DFT results

Nb₂MgN₃ [P6₃/mmc, #194] / DFT-r2SCAN (remark: the magnetic order is undecided) / maximum local magnetic moment: 0.10 Bohr magnetons / μ0M: 0.10 T / abs(P(EF)): 37 % / energetic preference for ferromagnetism over the lowest-lying alternative ordering: 4 meV per magnetic atom
CrBe₂₃O₂₄ [P3m1, #156] / r2SCAN+U / crystallographic density Dx: 3.13 g/cm^3 / energy relative to competing phases: 82 meV atom⁻¹
PbCa₃Te₄ [Pm3̄m, #221] / DFT-HSE06 / computed E_gap: 1.62 eV
Zr₂Si [I4/mcm, #140] / DFT-PBEsol / formation energy per atom: -0.85 eV atom⁻¹; vs experiment: formation enthalpy = -210 kJ/mol (298 K)
Zn3SiP2Se2 [P-4m2], temperature: 300 / r2SCAN+rVV10 / highest principal lattice thermal conductivity (LTC) at 300 K from an r2SCAN phonon BTE calculation: 17.62 W/m-K / direction-averaged phonon thermal conductivity of the isotopically pure crystal at 300 K from the Boltzmann transport equation with r2SCAN: 16.17 W/m-K / fractional four-phonon contribution to the inverse lifetime of heat-carrying phonons at 300 K from Boltzmann transport theory at the r2SCAN level: 9.8 % / phonon mean free path at 50% cumulative lattice thermal conductivity at 300 K (BTE, r2SCAN): 236.7 nm / a-axis lattice thermal conductivity at 300 K (r2SCAN, phonon BTE): 17.62 W/m-K / BTE-calculated b-direction phonon thermal conductivity κph at 300 K in r2SCAN: 17.62 W/m-K
CuC₂H₆SeCl (102) [P2₁/c, #14] / r2SCAN+rVV10 / specific surface energy: 0.23 J m-2
Ta₂TiO₃ [P4/mmm, #123], gap: HSE06, wavelength: 310, period: 100, width: 30, height: 150 / Meep, on r2SCAN+U / extinction ratio of the wire-grid polarizer at 310 nm: 20.4 dB / optical transmittance of the wire grid at a wavelength of 310 nm: 56 %
AlLaTeO₆ [P6̄c2, #188] / r2SCAN, quasi-harmonic to first order / r²SCAN orientation-averaged coefficient of linear thermal expansion at 300 K: 4.5 ×10⁻⁶ K⁻¹ / average linear thermal expansion coefficient from 300 to 1000 K calculated with r2SCAN: 5.8 ×10⁻⁶ K⁻¹ / average Grüneisen parameter at 300 K (r2SCAN): 0.85 / thermal pressure coefficient αK_T at 300 K calculated with r²SCAN: 1.95 MPa/K
K2NiF4-type SnBa₂O₄ / DFT-HSE06 / computed smallest direct gap: 4.72 eV
As₂O₂S (010) [P2₁/c, #14] / r2SCAN+rVV10 / IP: 6.31 eV
BeOs₃Sc₃Ge₂ (0001) [P6̄2m, #189] / DFT-r2SCAN / specific surface energy: 2.25 J m-2
CsCl-type TlMg / DFT-r2SCAN / transparency bandwidth above the lowest plasmon energy: 0.00 eV / hyperbolic bandwidth: 0.00 eV / chroma in the L*a*b* color space: 37 / L* colour parameter: 82 / a*: 35 / CIE b*: -11
G-La₂Si₂O₇ (101̄) / DFT-r2SCAN / IP: 5.16 eV
Sn₁₉Zn₄Sr₃Ba [R3m, #160] / r2SCAN+rVV10 / net magnetic moment μ: 0.00 μB/atom
Sc₇Si₁₂ [P6/m, #175] / DFT-PBEsol / formation energy per atom: -0.64 eV atom⁻¹
BeSrRb₂I₄Br₂ [Cmc2₁, #36] / DFT-r2SCAN / net magnetic moment μ: 0.00 μB/atom